cubic Zr-Ni-Cu-Zn compound ZrNiCuZn (F-43m, #216), neutral Ni monovacancy (V_Ni), 32-atom supercell, referenced to the pure elements by MACE-MPA-0 (machine-learned potential) => energy of formation 1.00 eV
monoclinic Au-Cu compound Au5Cu7 (C2/m, #12), neutral Au monovacancy (V_Au) (next to 2 Au and 10 Cu), Au-rich limit, 36-atom supercell by PBEsol => energy of formation 1.48 eV